First-principles data

Within HSE06 + Boltzmann transport with a constant mean free path, CdHf in P4/nmm, No. 129 (crystal structure from r2SCAN) (remark: the same calculation in r2SCAN missed its lab check; a component's sign depends on the scattering that is assumed) is found to have an ordinary Hall coefficient R_0 at 295 K in a weak field parallel to a (negative for electron-like carriers) of 5.65 ×10⁻¹⁰ m³/C, a low-field ordinary R_H (295 K, H ∥ c) of -1.96 ×10⁻¹⁰ m³/C and a low-field ordinary Hall constant at 295 K, averaged over field directions (positive if hole-like) of 3.11 ×10⁻¹⁰ m³/C.
a free pair of neutral carbon and niobium atoms (lowest state found, referenced to the free atoms) was studied in scalar-relativistic MP2 (remark: not checked against measurements), where its potential energy of interaction with the atoms 1.5 Å apart equals -5.004 eV.
Within r2SCAN+rVV10, a vacuum-separated Hf₀.₅Zr₀.₅O₂ (011) slab containing 8 cation planes and constructed from the non-centrosymmetric orthorhombic structure (space group Pca2_1) ([001] polar axis, Hf and Zr on alternating atomic planes, H₂O adsorbed on both surfaces at 5 per 37 Å² each) (remark: not checked against measurements) is found to have a separation of cation layers 1 and 2 (layer 1 at the face with positive polarization charge) of 1.620 Å, a separation of cation layers 2 and 3 (layer 1 at the face with positive polarization charge) of 1.865 Å, a separation of cation layers 3 and 4 (layer 1 at the face with positive polarization charge) of 1.773 Å, a separation of cation layers 4 and 5 (layer 1 at the face with positive polarization charge) of 1.830 Å, a separation of cation layers 5 and 6 (layer 1 at the face with positive polarization charge) of 1.775 Å and a separation of cation layers 6 and 7 (layer 1 at the face with positive polarization charge) of 1.787 Å.
Within rev-vdW-DF2, C adatom layer on CoSi(100) terminated by both Co and Si atoms (surface cell area 1.17 nm²) (remark: the surface itself rearranges) is found to have a work function at an adsorbate density of 0.9 nm⁻² of 4.81 eV, a layer-averaged Bader charge of the adsorbates at a surface density of 0.9 nm⁻² of -1.89 e, a work function at an adsorbate density of 3.4 nm⁻² of 4.78 eV, a layer-averaged Bader charge of the adsorbates at a surface density of 3.4 nm⁻² of -1.85 e, a work function at an adsorbate density of 5.1 nm⁻² of 4.93 eV and a layer-averaged Bader charge of the adsorbates at a surface density of 5.1 nm⁻² of -1.56 e.
Within HSE06 ΔSCF, an O atom (bonded to 2 Si at 1.66 to 1.69 Å with an angle of 137°; 1.7 Å from the defect's centre; 1.3 Å into the Si from the interface) at a Si dangling bond (backed by two O and one Si) (charge +1; at the interface) in a stack of (001)Si/SiO₂ structure (model no. 2) (remark: atoms' shifts narrowly missed their lab check; one small model of the interface; the defect has rebonded away from its first site; includes this model's interface dipole) is found to have a core-level shift (CLS) of O 1s from its mean binding energy inside the pristine (defect-free) amorphous SiO₂ of -0.80 eV.
1T-titanium(IV) telluride (crystal structure from r2SCAN) was studied in LAK + Boltzmann transport with a constant mean free path (remark: not checked against measurements; without dispersion, so weakly bound layers or chains may lie too far apart; the lattice has imaginary phonons at 295 K in one or more functionals), where its three-axis average of the transverse orbital MR at a field-mean free path product of 100 T nm equals 1.2 %, its three-axis average of the transverse orbital MR at a field-mean free path product of 1000 T nm equals 48 %, its longitudinal orbital magnetoresistance Δρ/ρ at Bℓ = 100 T nm, averaged over three axes equals 0.49 % and its longitudinal orbital magnetoresistance Δρ/ρ at Bℓ = 1000 T nm, averaged over three axes equals 13 %.
An In atom (bonded to 5 O at 2.05 to 2.19 Å) in low-density a-InGaZnO₄ model with ρ = 4.75 g·cm⁻³ (pristine structure from quench run 1) was studied in LAK on r2SCAN geometries (remark: such values missed their lab check, which had only other elements; a learned potential made the glass), where its indium-115 quadrupolar coupling C_Q equals 326 MHz.
Within harmonic transition-state theory on optB88-vdW//rev-vdW-DF2, the decomposition of HCOOH* to CHOH* + O* on the (0001) surface of ruthenium precovered with ethylbenzene at 1.3 molecules per square nanometer (1.59 nm² cell, PhEt: ethylbenzene) (remark: the same calculation in rev-vdW-DF2 missed its lab check on clean surfaces' barriers; an adsorbed state may be short-lived) is found to have a log10 of the reverse rate coefficient in s⁻¹ per surface site at 300 °C, for unit coverages of the reacting species of 4.0.
Within RPBE on r2SCAN+rVV10 geometries, one Y atom on free-standing monolayer 1H-MoS2 with a 21.8° tilt boundary of pentagons and heptagons, with S-S bonds (remark: not checked against measurements; assumes that the spin changes freely; leaving the opening costs more) is found to have a through-plane migration barrier across the sheet from the landing site of 1.19 eV.
Within scalar-relativistic ωB97M-V, a free pair of neutral hydrogen and germanium atoms (lowest state found, referenced to the free atoms) (remark: not checked against measurements) is found to have a potential energy of interaction with the atoms 0.25 Å apart of 421.6 eV, a potential energy of interaction with the atoms 0.3 Å apart of 273.1 eV, a potential energy of interaction with the atoms 0.35 Å apart of 185.5 eV, a potential energy of interaction with the atoms 0.4 Å apart of 131.5 eV, a potential energy of interaction with the atoms 0.45 Å apart of 96.54 eV and a potential energy of interaction with the atoms 0.5 Å apart of 72.78 eV.
bis(1-dimethylamino-2-methyl-2-propoxo)tin adsorbed on α-cristobalite SiO2(101) with 4.9 single silanols per nm² (coverage 0.61 × 10¹⁴ cm⁻², molecular state) was studied in rev-vdW-DF2//r2SCAN+rVV10 (remark: the same calculation in r2SCAN+rVV10 missed its lab check; partly dissociated, with a bond stretched by over 18%), where its E_slab+ads − E_slab − E_ads,free equals -1.35 eV.
Within rev-vdW-DF2, Mo(N(CH3)2)4 adsorbed on Mo(110) precovered with 11.4 Si per nm² (surface cell area 1.75 nm²) (remark: includes a transfer of charge that depends on the cell, and is probably overstated) is found to have a net atoms-in-molecules (AIM) charge of the adsorbate of 0.54 e, a change in surface work function after adsorption of -1.68 eV and a highest harmonic vibrational frequency of the adsorbate of 3021 cm^-1.